Calculated properties

Within r2SCAN+SOC, Ni4AuGa (C2/m) is found to have a magnetocrystalline anisotropy K of 0.043 MJ/m³ and a MCA energy of 0.0049 meV per magnetic atom.
Within r2SCAN+SOC, negative charge carriers (e⁻) in orthorhombic aluminum molybdate (remark: The electrons are so heavy that they may hop rather than move in bands, which the calculation assumes) is found to have a peak thermoelectric power factor per relaxation time at 300 K of 5.5 ×10¹⁰ W/(m K² s), a peak thermoelectric power factor per relaxation time at 600 K of 6.3 ×10¹⁰ W/(m K² s) and a peak thermoelectric power factor per relaxation time at 900 K of 6.2 ×10¹⁰ W/(m K² s).
monoclinic BaV₃O₈ (P2₁/m) (300 K) was studied in r2SCAN+U, where its κL along a in a single 100 nm grain equals 1.4 W/m-K and its intragranular κ_lat along the b axis (grain size 100 nm) equals 2.2 W/m-K.
In experiments on Zn3InGaO6 (amorphous), the optical gap is 2.95 eV (298 K, nominal target composition, film Zn content differs, Tauc plot). Within GW (G0W0 from r2SCAN), rhombohedral Zn₃InGaO₆ (R3m) is found to have a calculated band gap Eg of 3.47 eV.
The 193Ir Mössbauer effect in orthorhombic LaY₂Ir₂PtZn₃ (Amm2) was studied in DFT (r2SCAN), where its Ir quadrupole splitting equals 3.63 mm/s, its electric field gradient (EFG) Vzz at iridium nuclei equals 22.6 ×10²¹ V/m² and its asymmetry parameter of the electric field gradient at Ir equals 0.49.
monoclinic CuCr₃O₈ (C2/m) was studied in r2SCAN+U shifted to the HSE06 gap, where its n(589 nm) at 38° from the a axis equals 2.32, its refractive index at 589 nm for light polarized along b equals 2.55 and its n at 589 nm along the indicatrix axis 35° from the crystallographic c axis equals 2.63.
rhombohedral Be₂(BO₃)F (R-3c) (300 K) was studied in DFT (r2SCAN), where its median phonon mean free path for heat conduction equals 8.4 nm, its median speed of heat-carrying phonons equals 4.8 km/s and its median lifetime of heat-carrying phonons equals 1.8 ps.
Within hybrid DFT (HSE06), monoclinic SnSb₃(PO₄)₄ (Pm) is found to have a calculated smallest direct band-gap energy Eg,dir of 1.90 eV and a calculated Eg^SOC of 1.88 eV.